Calculated properties

Q: What does HSE06 give for Ag_In in bixbyite In2O3 (charge -1, spin 1/2, on the In site with 6 O at a mean 2.19 Å, about C2 symmetry, nucleus: Ag with 6 O at 2.12 to 2.52 Å, part of the defect and with the most spin) (remark: transition-metal guests' couplings missed their lab check; the orbital term is left out, and may be large)?
A: The principal ¹⁰⁷Ag hyperfine value (smallest in size) is 91.9 MHz, the principal ¹⁰⁷Ag hyperfine value (middle in size) is 93.2 MHz, the principal ¹⁰⁷Ag hyperfine value (largest in size) is 196 MHz and the core-polarization part of the isotropic ¹⁰⁷Ag hyperfine coupling is 21.1 MHz.